compound  symmetry  system  method  remark  result
zincite (zinc oxide)  -  sodium at the zinc position neighboring an oxygen-site vacancy (NaZn–VO), charge 0, spin 1/2, about Cs symmetry, nucleus: O with 4 Zn at 1.94 to 2.00 Å, 1.94 Å from the atom with the most spin, mean of 2 alike  r²SCAN on HSE06 geometries  this charge is never the stable one  ¹⁷O NQCC -0.99 MHz; net spin within the atom's Voronoi cell 0.024 electrons
rhombohedral lanthanum aluminate  -  nitrogen at the oxygen position neighboring silicon at the aluminum position (NO–SiAl), lowest-energy structure taken separately for each charge  HSE06 hybrid DFT  rough, as the host's stress is far from linear; it may have changed its form; not checked against measurements  formation energy at -2% (001) biaxial strain relative to the unstrained crystal, charge state +4, Fermi level at the valence band maximum 696 meV; ΔE_form (+1% strain, uniaxial stress ∥ [100], q = +4, EF at VBM, most stable orientation) -7 meV
α-quartz silica  P3221  osmium at the silicon position (OsSi), charge +2, spin 1, about C2 symmetry, nucleus: O with 1 Si at 1.72 Å and 1 Os at 1.77 Å, 1.77 Å from the atom with the most spin, mean of 2 alike  r²SCAN on HSE06 geometries  the ground state is unsure  ¹⁷O NQCC -5.68 MHz; net spin within the atom's Voronoi cell 0.187 electrons
Al2Y  Fd-3m  nitrogen in an interstitial position neighboring an yttrium-site vacancy (N_i–V_Y)  PBEsol + defect scattering theory  not checked against measurements  residual resistivity per atomic percent in the dilute limit 63.2 μΩ cm per at.%